First-principles data

Formula	Space group	Case	Theory	Result
PdAu6In	I4/mmm	-	r²SCAN	density 16.62 g/cm³; mean distance to the nearest neighbour 2.870 Å; lattice constant a 4.058 Å; lattice constant c 17.03 Å; mean distance from the In site to its 12 nearest neighbours 2.906 Å
monoclinic Cd2K2SrTe4	C2/m, No. 12	-1.6% biaxial strain in the (010) plane	r²SCAN	electron effective mass 0.25 electron masses
rhombohedral NaRhS2	R3m, No. 160	-	GGA-PBEsol	formation energy -0.81 eV per atom
monoclinic Ag3CrF7	Cm, No. 8	-	GGA-PBEsol	volume 13.6 Å³ per atom
trigonal CrMo2N4Ru	P-3m1, No. 164	P-3m1 order with 18% unlike pairs	r²SCAN+rVV10	volume 9.4 Å³ per atom
monoclinic Cl4Rb2Sn	C2/m, No. 12	-	WC	formation energy -1.72 eV per atom
Sn2GeSi	R-3m	+2.4% biaxial strain in the (11-20) plane	GGA-PBEsol	volume 28.6 Å³ per atom
Au2Pd3NiIn2	Amm2	-	MS-B86bl	density of states within about 0.2 eV of the Fermi level 0.335 states/eV per atom
monoclinic F2MnS6	C2/m, No. 12	no spin	r²SCAN+rVV10	energy relative to the ferromagnetic start 3024 meV per Mn atom
tetragonal NNbOPd	P4/nmm, No. 129	-	BEEF-vdW	formation energy -0.35 eV per atom
tetragonal ordered Sr0.8Ca0.2O	I4/m, No. 87	-	MACE-MPA-0 (machine-learned potential)	bulk modulus 88 GPa
orthorhombic Hf3NNi	Cmcm, No. 63	-	GGA-PBEsol	elastic Debye temperature 366.6 K